crystal; system; method; result
dimerized silicon (100)-(2×1) whose dimers each carry one hydrogen atom and one OH group, the latter always on the same side of the row; reaction O-H* + BCl3 → O-BCl2* + HCl (first ligand exchange), 1.18 nm² cell; r2SCAN+rVV10; "saddle-point distance R(H···Cl) of the bond formed in the reaction 1.77 Å; saddle-point distance R(B···O) of the bond formed in the reaction 1.46 Å; TS bond length of the scissile O-H bond 1.07 Å; TS bond length of the scissile B-Cl bond 2.49 Å; lower bound on the magnitude of the unstable-mode frequency at the transition state 381 cm⁻¹"
(0001) face of beta-Si3N4 carrying 6.0 silicon-hydrogen bonds and 6.0 NH groups per square nanometre; reaction Si-H* + HfCl4 → Si-HfCl3* + HCl, 1.50 nm² cell; r2SCAN+rVV10; "H–Cl separation at the saddle point for the bond that forms 1.45 Å; Hf–Si separation at the saddle point for the bond that forms 2.77 Å; d_TS(Si–H) of the bond cleaved in the reaction 1.97 Å; lower bound for the imaginary normal-mode frequency of the first-order saddle point 135 cm⁻¹"